ScTa₃C₃ in I4₁32, #214 by DFT-PBEsol => incompressibility 236 GPa